First-principles data

compound, space group, functional, remark, result
TaFeSi, #62, r2SCAN, -, Ta 5d contribution to N(E_F) in states per eV per Ta atom 0.64; Fe 3d contribution to N(E_F) in states per eV per Fe atom 0.87; Si 3p contribution to N(E_F) in states per eV per Si atom 0.10
YTa4C4, #87, r2SCAN, -, interband imaginary permittivity ε″ at 0.5 eV 34; interband imaginary permittivity ε″ at 0.75 eV 35; interband imaginary permittivity ε″ at 1 eV 34; interband imaginary permittivity ε″ at 1.25 eV 29; interband imaginary permittivity ε″ at 1.5 eV 28; interband imaginary permittivity ε″ at 2 eV 18
RbDyMo2O8, #164, HSE06, 4f levels left out, "calculated smallest direct band-gap energy E_g,dir 5.57 eV"
LaGdO3, #62, HSE06, -, calculated energy gap 6.13 eV
Mg2Zn2Al3, C2/m, r2SCAN, -, wavelength of the dip in reflectivity 680 nm; reflectivity at the dip wavelength 75 %
SrPd4Sn2, I4/mcm, r2SCAN, -, C11 143 GPa; C12 79.9 GPa; C13 93.9 GPa; C33 174 GPa; C44 21.8 GPa; C66 15.2 GPa
HfRuPtGa, I-4m2, r2SCAN, -, CIELAB lightness L* 75; CIELAB a* 1; b* -1; C* value in CIELAB color space 1
LiCr2F6, Pc, r2SCAN+U, -, zz component of the Li electric-field-gradient tensor in its principal axis system 0.062 ×10²¹ V/m²; EFG asymmetry parameter η at the Li site 0.93; size of the Li NMR quadrupolar coupling C_Q 0.060 MHz; highest NQR transition frequency for Li 0.034 MHz